First-principles data

DFT-r2SCAN gives Cs2Na3O4Tl [P2_1/c] an electron effective mass me* at 24° to [101] of 0.40 m_0 and an electron effective mass perpendicular to that direction of 0.46 m_0.